DFT results

Within r2SCAN ΔSCF on r2SCAN+rVV10 geometries, a surface Co atom (bonded to 9 Co, and to Cl and W of the adsorbate; level with the adsorbate-free surface's top heavy atom; one of 3 alike) beside the adsorbed product of the step WCl5 → WCl4* + Cl* on clean Co(0001) surface (coverage 1.19 per nm²) (remark: its lab check passed, but had no case like this; the program warned about the relaxation's electronic state; the product may have lower forms; about the mean of a spin-split line) is found to have a core-level Co 2p3/2 binding-energy shift (relative to the substrate's own line) of -0.11 eV, an initial-state part of the Co 2p3/2 shift (relative to the substrate's own line) of -0.14 eV and a final-state (screening) part of the Co 2p3/2 shift (relative to the substrate's own line) of 0.03 eV.